Formula  Symmetry  System  Theory  Remark  Result  experimental value
SrAl12O19 (strontium hexaaluminate)  P63mc  -  DFT (r2SCAN)  signs depend on the cell's orientation  piezoelectric strain coefficient (d15) -0.3 pC/N; piezoelectric strain coefficient (d31) -0.7 pC/N; piezoelectric strain coefficient (d33) 3.9 pC/N  -
CuAu-ordered copper indium telluride  P-4m2  300 K  r²SCAN+rVV10  -  lattice thermal conductivity (a) 8.9 W/(m K); lattice thermal conductivity (b) 8.9 W/(m K); lattice thermal conductivity (c) 7.0 W/(m K)  CuInTe2 (chalcopyrite, I-42d): thermal conductivity = 4.9 W/(m K) (300 K)